DFT results

Crystal; Space group; Functional; Result; experiment
X2-scandium oxyorthosilicate; -; r2SCAN, quasi-harmonic to first order; "mean linear thermal expansion at 300 K by r2SCAN 5.1 10⁻⁶/K; mean linear thermal expansion from 300 to 1000 K by r2SCAN 6.5 10⁻⁶/K; mean Grüneisen parameter at 300 K by r2SCAN 0.82; thermal pressure coefficient at 300 K by r2SCAN 2.00 MPa/K; thermal expansion along a at 300 K by r2SCAN 1.8 10⁻⁶/K; thermal expansion along b at 300 K by r2SCAN 7.9 10⁻⁶/K"; linear thermal expansion coefficient 6.65 10⁻⁶/K (ceramic, 298 to 1723 K)
zirconium germanide (Zr2Ge); I4/mcm; DFT (r2SCAN); "product of λ and the phonons' mean square energy in r2SCAN, with any correction for spin-orbit coupling 104 meV²; logarithmic mean energy of the phonons that couple in r2SCAN, with any correction for spin-orbit coupling 19.0 meV"; -
DyCuSn2; P4/nmm; DFT (r2SCAN); bulk modulus 72 GPa; -
CaCdSe2; Pmn21; r2SCAN+rVV10; volume 31.4 Å³ per atom; -